Calculated properties

Compound	Case	Functional	Remark	Lower bound on log10 of the ratio of uptake rates, Co(0001) to SiO2, at 150 °C	Upper limit of log10(R_Co(0001)/R_SiO2) for uptake at 150 °C
clean Co(0001) vs. amorphous SiO2 with 4.1 OH/nm²	initial uptake of (2,4-dimethylpentadienyl)(ethylcyclopentadienyl)ruthenium with no inhibitor, precursor pressure at the surface 10 Pa	transition-state theory on rev-vdW-DF2//r²SCAN+rVV10 (no better than guessing on published processes)	this method missed its lab check on sticking probabilities; first steps on ideal surfaces, not a film's selectivity; one patch of a glass that a learned potential made; the limits are for a further step that takes 1 s or no time; the slab has a lower form; this approach missed its lab check on selectivity; uptake on SiO2 is rough	-0.1	9.3